- ErSi/3C-SiC (100) Schottky junction: r²SCAN with HSE06 band edges (remark: this method failed its lab check; 4f levels left out) barrier height Φ$_{Bn}$ 0.60 eV, barrier height Φ$_{Bp}$ 1.62 eV